Calculated properties

formula	space group	measured	method	static dielectric constant
Na5Si(PO4)3	R32	-	r2SCAN meta-GGA	10
ZrTiO4	P21212	ZrTiO4 (disordered (high-temperature form), Pbcn): static permittivity = 42.4 (ceramic, at 8.3 GHz, 94% dense, quenched, cation-disordered)	r2SCAN meta-GGA	73
Ga2(CN2)3	R-3c	-	r2SCAN meta-GGA	12
NaCdF3	R3c	-	r2SCAN meta-GGA	6
SrPb2F6	Immm	-	HSE06 hybrid DFT	25
Rb3LuGe3O9	P212121	-	r2SCAN meta-GGA	7
BaB2O4	R3c	static permittivity = 8.1 (β, single crystal, along c, unclamped)	r2SCAN meta-GGA	8
Na2Sr2Ti4VSi2O16(PO4)	C2	-	r2SCAN meta-GGA	48
CsSbO(OH)2	P21/m	-	HSE06 hybrid DFT	7
SrCO3	Ama2	SrCO3 (strontianite, Pnma): static permittivity = 8.85 (at 1 MHz)	r2SCAN meta-GGA	8
MgZrN2	R-3m	-	r2SCAN meta-GGA	49
KNaB10C2	I4/m	-	r2SCAN meta-GGA	8
Na3Sb(AsF6)2F6	R-3	-	r2SCAN meta-GGA	4
Na5Hf2F13	C2/m	-	r2SCAN meta-GGA	6
cotunnite-type CaCl2	Pnma	CaCl2 (deformed rutile, Pnnm): static permittivity = 10.5	r2SCAN+rVV10	13
Li4SeBr2	R3m	-	r2SCAN+D4	7
K2NbO3(OH)	Pc	-	r2SCAN meta-GGA	20
Sn3SeS2	P21/c	-	r2SCAN meta-GGA	24
orthorhombic BeSiN2	Pna21	-	r2SCAN meta-GGA	8
δ-Tb2Si2O7	Pnma	-	r2SCAN meta-GGA	10
KMoO3F	P21/m	-	HSE06 hybrid DFT	14
zircon-type ScVO4	I41/amd	-	r2SCAN meta-GGA	18
Cs2Pb2ClF5	Imm2	-	r2SCAN+rVV10	16
Na5AsS4F2	Amm2	-	r2SCAN meta-GGA	7
MgCdZnP2	P3m1	-	r2SCAN meta-GGA	19
KLiBeH4	P63	-	r2SCAN meta-GGA	5
Tl2BiInS4	P2/m	-	r2SCAN meta-GGA	58
beta-BeO	-	BeO (P63mc): static permittivity = 6.9 (ceramic, at 1 MHz)	r2SCAN meta-GGA	7
InOI	Pmmn	-	r2SCAN+rVV10	9
Li4Ca3Si2N6	C2/m	-	r2SCAN meta-GGA	18
KAg3S2	P-3m1	-	r2SCAN meta-GGA	9
orthorhombic CaZrO3	Pnma	static permittivity = 28 (perovskite, ceramic)	r2SCAN meta-GGA	38